DFT results

Compound	Space group	System	Functional	Calculated band gap [eV]
ZnZrSb2	R3m	constrained to the ZnTiSb2 lattice	DFT (PBEsol)	0.36